{"compound": "AuRb4Br3", "space_group": "Cmmm, No. 65", "method": "GAM", "remark": "doubtful", "hole mass (harmonic mean over directions) [m_e]": 2.701}
{"compound": "Ga2InSc2N5", "space_group": "I4mm, No. 107", "method": "GGA-PBEsol", "hole mass (harmonic mean over directions) [m_e]": 0.604}
{"compound": "Al2In2P3Sb", "space_group": "Amm2, No. 38", "method": "r²SCAN", "hole mass (harmonic mean over directions) [m_e]": 0.225}
{"compound": "Zn4SSe2Te", "space_group": "I-4, No. 82", "method": "r²SCAN", "hole mass (harmonic mean over directions) [m_e]": 0.292, "shear modulus (Hill average) [GPa]": 29.80, "Young's modulus (Hill average) [GPa]": 77.27, "elastic constant C11 [GPa]": 88.50, "elastic constant C12 [GPa]": 50.88, "elastic constant C13 [GPa]": 50.91}
{"compound": "BaCaPdO4", "space_group": "P2/m", "method": "r²SCAN", "remark": "doubtful", "hole mass (harmonic mean over directions) [m_e]": 1.319}
{"compound": "Nb2TaSe6H3", "space_group": "Cm, No. 8", "method": "TASK", "hole mass (harmonic mean over directions) [m_e]": 0.878}
{"compound": "Al2BaS4", "space_group": "I422, No. 97", "method": "GGA-PBEsol", "remark": "doubtful: two programs disagree under PBEsol", "hole mass (harmonic mean over directions) [m_e]": 1.136}
{"compound": "Zn4CdSe4Te", "space_group": "Imm2, No. 44", "method": "mBEEF", "hole mass (harmonic mean over directions) [m_e]": 0.582}
{"compound": "CdRbP", "space_group": "P-6m2, No. 187", "method": "DFT-LDA", "hole mass (harmonic mean over directions) [m_e]": 0.196}
{"compound": "CsAcSeS", "space_group": "P2/m", "method": "r2SCAN+D3(BJ)-ATM", "remark": "doubtful", "hole mass (harmonic mean over directions) [m_e]": 0.708}
{"compound": "CdLiSeI", "space_group": "R3m, No. 160", "method": "DFT-LDA", "hole mass (harmonic mean over directions) [m_e]": 0.313}
{"compound": "In2LaSbTe6", "space_group": "Pm, No. 6", "method": "SCAN+rVV10", "remark": "doubtful", "hole mass (harmonic mean over directions) [m_e]": 0.505}
{"compound": "Zn2MgSrHF7", "space_group": "Amm2, No. 38", "method": "GGA-PBEsol", "hole mass (harmonic mean over directions) [m_e]": 1.598, "highest zone-centre vibration of the computed cell [cm⁻¹]": 1240}
{"compound": "LuBaO6Br", "space_group": "P312, No. 149", "method": "r2SCAN+D4", "remark": "doubtful", "hole mass (harmonic mean over directions) [m_e]": 4.436}
{"compound": "Ga4B2N4AsP", "space_group": "Cm", "method": "WC", "hole mass (harmonic mean over directions) [m_e]": 0.300}
{"compound": "InSc3BN5", "space_group": "Imm2, No. 44", "method": "r²SCAN", "hole mass (harmonic mean over directions) [m_e]": 0.713}
{"compound": "KLiSe", "space_group": "P-6m2", "method": "GGA-PBEsol", "hole mass (harmonic mean over directions) [m_e]": 0.938, "shear modulus (Hill average) [GPa]": 16.07, "Young's modulus (Hill average) [GPa]": 39.59, "elastic constant C11 [GPa]": 58.97, "elastic constant C12 [GPa]": 18.81}
{"compound": "CsRbLi2Zn2S4", "space_group": "C2", "method": "HSE", "hole mass (harmonic mean over directions) [m_e]": 0.702, "energy of mixing from RbLiZnS2 and CsLiZnS2 in the C2/c structure [meV/atom]": 3.200}
{"compound": "Na2MgZrTe4", "space_group": "P2/m", "method": "r2SCAN+D3(BJ)", "hole mass (harmonic mean over directions) [m_e]": 0.331}
{"compound": "Zn4MgSe3Te2", "space_group": "R3m, No. 160", "method": "r²SCAN", "hole mass (harmonic mean over directions) [m_e]": 0.358}
{"compound": "Pb3MgO4", "space_group": "P-43m, No. 215", "method": "r²SCAN", "hole mass (harmonic mean over directions) [m_e]": 1.006}
{"compound": "InAl2P2Bi", "space_group": "I-4m2, No. 119", "method": "r²SCAN", "hole mass (harmonic mean over directions) [m_e]": 0.172}
{"compound": "ZrLiAsO5", "space_group": "C2/c, No. 15", "method": "AM05", "remark": "doubtful", "hole mass (harmonic mean over directions) [m_e]": 0.723}
{"compound": "Ga2BP3", "space_group": "P3m1, No. 156", "method": "r²SCAN", "hole mass (harmonic mean over directions) [m_e]": 0.245}
{"compound": "MgSr7Si4", "space_group": "P-43m, No. 215", "method": "r²SCAN", "hole mass (harmonic mean over directions) [m_e]": 0.772}
{"compound": "Sc4In2AlN7", "space_group": "R3m", "method": "BEEF-vdW", "hole mass (harmonic mean over directions) [m_e]": 0.547}
{"compound": "Ga3CuP2Se2", "space_group": "P-4m2, No. 115", "method": "GGA-PBEsol", "hole mass (harmonic mean over directions) [m_e]": 0.188, "shear modulus (Hill average) [GPa]": 39.64, "Young's modulus (Hill average) [GPa]": 101.7, "elastic constant C11 [GPa]": 139.6, "elastic constant C12 [GPa]": 33.73}
{"compound": "Pb3MgGeTe5", "space_group": "R3m", "method": "rev-vdW-DF2", "remark": "doubtful: the cell isn't fully relaxed", "hole mass (harmonic mean over directions) [m_e]": 0.119}
{"compound": "Zn2OSe", "space_group": "I-42d, No. 122", "method": "r²SCAN", "hole mass (harmonic mean over directions) [m_e]": 0.417}
{"compound": "BiScSb2Te6", "space_group": "R3m, No. 160", "method": "r2SCAN+rVV10", "hole mass (harmonic mean over directions) [m_e]": 0.265}
{"compound": "In2IClBr4", "space_group": "P1, No. 1", "method": "DFT-LDA", "hole mass (harmonic mean over directions) [m_e]": 1.129, "highest zone-centre vibration of the computed cell [cm⁻¹]": 247.5}
{"compound": "AlGa2P2N", "space_group": "Cm, No. 8", "method": "DFT-LDA", "hole mass (harmonic mean over directions) [m_e]": 0.480, "shear modulus (Hill average) [GPa]": 60.93, "Young's modulus (Hill average) [GPa]": 155.4, "Poisson's ratio (Hill average)": 0.275, "Vickers hardness (empirical estimate) [GPa]": 9.201}